With TASK, we obtain for interstitial Ga near the interface of amorphous Al2O3 on amorphous InGaZn4O7 (4.7 Å into the amorphous Al2O3 from interface 1, bonded to 5 O at charge +3, bonded to 1 Al + 2 O at charge +1) (remark: one site in one model; a metastable level in HSE06; not converged with the cell's size; the same calculation in HSE06 missed its lab check) an E(+2/+1) − EV, with EV of amorphous InGaZn4O7 of 1.49 eV.

With r²SCAN, we obtain for extra O atom at an interstitial site near the amorphous HfO2/amorphous InGaZn4O7 interface (0.1 Å into the amorphous HfO2 from interface 2, bonded to 1 O at charge +2, bonded to 2 Hf + 1 In at charge -2) (remark: one site in one model; the glass itself may hold the carrier; the same calculation in HSE06 missed its lab check) an E(+1/0) − EV, with EV of amorphous InGaZn4O7 of 0.86 eV.